Computed values

CdMgS2 (space group R-3m, rhombohedral) / N12 / formation energy: -0.6 eV per atom
InLuSc (space group P4/nmm, tetragonal) / HSE06 (remark: doubtful: it includes the strain energy of another functional's geometry) / formation energy: -0.4 eV per atom
ZnGa2SiN4 (space group I-42m) / RPA@r2SCAN / formation energy: -0.8 eV per atom
Cu2NbNi (space group Pmmn, orthorhombic) / r2SCAN / formation energy: 0.0 eV per atom